the aqueous equilibrium [V(H2O)6]³⁺ + NH3 ⇌ [V(NH3)(H2O)5]³⁺ + H2O; r²SCAN-D4/SMD//B3LYP-D4 with no outer waters (remark: the same calculation in ωB97M-V/SMD missed its lab check; the method's mean absolute error on like measurements is 8.8 log units); log₁₀ K_bind (25 °C): 6.2
aqueous-phase conversion of [In(H2O)6]³⁺ to [In(HPO4)(H2O)5]⁺ by uptake of HPO4²⁻ and loss of H2O, ligand, in any protonation state: phosphate; ωB97M-V/SMD//B3LYP-D4 with no outer waters (remark: this method missed its lab check; the method's mean absolute error on like measurements is 8.1 log units); log₁₀ K_bind (25 °C): 21.2; standard Gibbs free energy of reaction at 25 °C: -121.3 kJ mol⁻¹
aqueous complex formation ([In(H3SiO4)(H2O)5]^2+ + H3SiO4^- = [In(H3SiO4)2(H2O)4]^+ + H2O), ligand, in any protonation state: silicate; ωB97M-V/SMD//B3LYP-D4 with 12 explicit outer waters (remark: this method missed its lab check; the method's mean absolute error on like measurements is 1.8 log units); log₁₀ K_bind (25 °C): 3.9; standard Gibbs free energy of reaction at 25 °C: -22.5 kJ mol⁻¹
the aqueous equilibrium [NiF(H2O)5]⁺ + F⁻ ⇌ [NiF2(H2O)4] + H2O; r²SCAN-D4/SMD//B3LYP-D4 with 12 explicit outer waters (remark: the same calculation in ωB97M-V/SMD missed its lab check; the method's mean absolute error on like measurements is 1.9 log units); log₁₀ K_bind (25 °C): -1.0